DFT results

DFT-r2SCAN run on Rh3SnB in I4/mcm finished: calculated band gap = 0.00 eV